crystal, symmetry, system, theory, remark, result
ordered Zr0.5Ti0.5Cl3, "Fm-3m, cubic", -, r2SCAN meta-GGA, not the ground state, ρ 2.413 g/cm^3; average nearest-neighbour interatomic distance 2.471 Å; unit cell dimension a 9.893 Å; average distance between Cl and its 2 nearest neighbours 2.473 Å
La2SeSHF, "P3m1, trigonal", 1/1 SL, r2SCAN meta-GGA, -, ρ 5.729 g/cm^3; average nearest-neighbour interatomic distance 2.629 Å; unit cell dimension a 4.155 Å; c 7.924 Å; average distance between Se and its 12 nearest neighbours 3.158 Å; average distance between S and its 12 nearest neighbours 3.066 Å
ordered Mg0.25Cd0.75O, "P-4m2, tetragonal", -, r2SCAN meta-GGA, -, ρ 5.814 g/cm^3; average nearest-neighbour interatomic distance 2.123 Å; unit cell dimension a 3.478 Å; c 10.05 Å; average Cd-site bond length (4 nearest neighbors) 2.201 Å
YCuIn, C2/m, -, r2SCAN meta-GGA, -, ρ 6.926 g/cm^3; average nearest-neighbour interatomic distance 2.731 Å; unit cell dimension a 10.48 Å; length of lattice vector b 4.375 Å; c 7.216 Å; conventional-cell β 129.2 deg
ZnIrSr2C, "P4/mmm, tetragonal", -, r2SCAN meta-GGA, -, ρ 6.375 g/cm^3; average nearest-neighbour interatomic distance 2.538 Å; unit cell dimension a 5.482 Å; c 3.856 Å; average Zn-site bond length (8 nearest neighbors) 3.351 Å
MgSr2BaO, "P4/mmm, tetragonal", -, r2SCAN meta-GGA, -, ρ 3.711 g/cm^3; average nearest-neighbour interatomic distance 2.878 Å; unit cell dimension a 5.195 Å; c 5.851 Å; average distance between Ba and its 2 nearest neighbours 2.925 Å; average distance between Sr and its 2 nearest neighbours 2.597 Å
Ti3SeS5, "P31m, trigonal", -, r²SCAN+D3(BJ), -, ρ 3.611 g/cm^3; average nearest-neighbour interatomic distance 2.423 Å; unit cell dimension a 5.932 Å; c 5.779 Å; average distance between Se and its 3 nearest neighbours 2.547 Å; average distance between S and its 3 nearest neighbours 2.415 Å
Cu2Sc3Mg, "P4/mmm, tetragonal", -, r2SCAN meta-GGA, -, ρ 4.131 g/cm^3; average nearest-neighbour interatomic distance 2.849 Å; unit cell dimension a 3.231 Å; c 11.02 Å; average Cu-site bond length (8 nearest neighbors) 2.794 Å
AlGa4N3As2, "Imm2, orthorhombic", -, r2SCAN meta-GGA, -, ρ 5.558 g/cm^3; average nearest-neighbour interatomic distance 2.035 Å; unit cell dimension a 3.467 Å; length of lattice vector b 17.98 Å; c 4.770 Å; average N-site bond length (4 nearest neighbors) 1.998 Å
ordered Ga0.5Al0.5As, "P21/m, monoclinic", -, r2SCAN meta-GGA, -, ρ 4.377 g/cm^3; average nearest-neighbour interatomic distance 2.463 Å; unit cell dimension a 6.957 Å; length of lattice vector b 4.020 Å; c 7.080 Å; conventional-cell β 109.1 deg
Ca6AgAuGa4, I4/mmm, -, GGA-PBEsol, -, ρ 4.851 g/cm^3; average nearest-neighbour interatomic distance 3.110 Å; unit cell dimension a 5.104 Å; c 21.66 Å; average Ga-site bond length (14 nearest neighbors) 3.332 Å
MgBe3S3Se, "P3m1, trigonal", -, HSE06 hybrid DFT, -, ρ 2.773 g/cm^3; average nearest-neighbour interatomic distance 2.163 Å; unit cell dimension a 3.606 Å; c 12.04 Å; average Mg-site bond length (4 nearest neighbors) 2.367 Å
CuPdMgGe, "F-43m, cubic", -, r2SCAN meta-GGA, -, ρ 7.575 g/cm^3; average nearest-neighbour interatomic distance 2.668 Å; unit cell dimension a 6.163 Å; average Ge-site bond length (8 nearest neighbors) 2.668 Å
CdZr2C, "P63/mmc, hexagonal", -, r2SCAN meta-GGA, -, ρ 6.929 g/cm^3; average nearest-neighbour interatomic distance 2.525 Å; unit cell dimension a 3.332 Å; c 15.30 Å; average Cd-site bond length (12 nearest neighbors) 3.271 Å
HgCa2NAs, "P4/mmm, tetragonal", -, GGA-PBEsol, -, ρ 6.181 g/cm^3; average nearest-neighbour interatomic distance 2.470 Å; unit cell dimension a 4.787 Å; c 4.333 Å; average As-site bond length (12 nearest neighbors) 3.281 Å
Na2CdSnS4, I-4, -, r2SCAN meta-GGA, -, ρ 3.149 g/cm^3; average nearest-neighbour interatomic distance 2.514 Å; unit cell dimension a 6.446 Å; c 10.29 Å; average distance between Na and its 4 nearest neighbours 2.779 Å